Simulation summary

At the B3PW91 level, ScY2La3O6 [C2/m, No. 12] (remark: doubtful: it includes the strain energy of another functional's geometry) shows an energy relative to the composition-weighted average of LaYO2 and LaScO2 in their R-3m forms of 4.799 meV per atom.